When the reaction Si-O + CH3OH → Si-OCH3 + H-O of one molecule with one Si-O bond in Si<sub>2</sub>N<sub>2</sub>O (amorphous) (unreacted molecule next to one representative bond, d(Si–O) = 1.61 Å, ∠Si–O–Si = 114°, attacked Si bound to 3 O + 1 N, leaving O to 2 Si) is calculated with r²SCAN+rVV10 (remark: a learned potential made the glass), the Si(attacked)–O(leaving) distance is 1.63 angstrom, the d(Si–O) between the attacked atom and the O from the molecule is 1.92 angstrom, the distance d(O–H) between the molecule's O and the H being transferred is 1.00 angstrom and the distance between the leaving O and the transferred H is 2.95 angstrom.
When the reaction Si-O + HCl → Si-Cl + H-O of one molecule with one Si-O bond in amorphous Si<sub>44</sub>O<sub>66</sub> (SiOₓ, x = 1.5) (product structure from scission of a representative 1.63 Å bond in a 156° Si–O–Si bridge, target Si originally bound to 4 O, departing O to 2 Si) is calculated with r²SCAN+rVV10 (remark: the glass is a bond-switching model), the Si(attacked)–O(leaving) distance is 3.08 angstrom, the d(Si–Cl) between the attacked atom and the Cl from the molecule is 2.07 angstrom, the distance d(Cl–H) between the molecule's Cl and the H being transferred is 2.57 angstrom and the distance between the leaving O and the transferred H is 0.97 angstrom.